{"formula": "a-SiO2 surface at a coverage of 4.1 OH/nm²", "case": "band of the O-H stretch of hydrogen-bonded OH bonded to Si (the 3rd highest in wavenumber of 3 such; one mode per cell) at the reacting site before the step O-H* + (O)2Hf(NEtMe)2* → (O)3Hf(NEtMe)* + HNEtMe (earlier: Hf(NEtMe)4 binds at O-H and loses NEtMe as HNEtMe, then the grafted group loses NEtMe as HNEtMe to another O-H), A_cell = 1.5 nm²", "xc": "r2SCAN+rVV10", "remark": "such values missed their lab check in r2SCAN+rVV10; one small patch, and a learned potential made the glass; rough for a hydrogen-bonded group", "band position with Morse anharmonic correction [cm^-1]": 3178}